When PdAl₂ (space group P-62m) is calculated with MEAM (force field), the bulk modulus B_0 is 128 GPa.
When Rh₄Ni₂AlIn₅ (space group I4/mmm) is calculated with DFT (PBEsol), the bulk modulus B_0 is 166 GPa.
When LaPt2CuSi2 (space group P-3m1) is calculated with MACE-MPA-0 (machine-learned potential), the bulk modulus B_0 is 124 GPa.
We ran MACE-MPA-0+D3(BJ) (machine-learned potential) on Ba₂GaBiO₆ (space group Fm-3m) and found that its bulk modulus B_0 is 122 GPa.
We ran DFT (PBEsol) on Zn3AsCl2I (space group Pm) and found that its bulk modulus B_0 is 27 GPa.
We ran PET-OMat-S (machine-learned potential) on TiMoN (space group P4/nmm) and found that its bulk modulus B_0 is 239 GPa.
When CdLaAg₂ (space group R-3m) is calculated with DFT (PBEsol), the bulk modulus B_0 is 65 GPa.
We ran DFT (PBEsol) on AgMg₂GaS₄ (space group I-42m) and found that its bulk modulus B_0 is 64 GPa.
When TaNb₅N₆ (space group P-6) is calculated with hybrid DFT (HSE06), the bulk modulus B_0 is 321 GPa.
We ran HISS on RbLiMg₃O₄ (space group Cm) and found that its bulk modulus B_0 is 87 GPa.
We ran SevenNet-l3i5 (machine-learned potential) on Be₂GeSiAs₄ (space group I-4) and found that its bulk modulus B_0 is 79 GPa.
We ran MACE-MPA-0 (machine-learned potential) on YIr₂Sn (space group I4/mmm) and found that its bulk modulus B_0 is 158 GPa.